1. low-density amorphous structure of InGaZnO4 at 5.53 grams per cubic centimetre, Zn atom (bonded to 4 O; 3.56 Å from the defect) at interstitial H (charge -1; as H on metal; nearest metals Ga at 1.5 Å, Ga at 2.5 Å, Ga at 2.6 Å, Zn at 3.2 Å and Ga at 3.4 Å): LAK on r2SCAN geometries (remark: such values missed their lab check; a learned potential made the glass; usually not the lowest form at this charge; includes a lasting rearrangement of the glass) ⁶⁷Zn NMR quadrupolar coupling parameter C_Q -19.1 MHz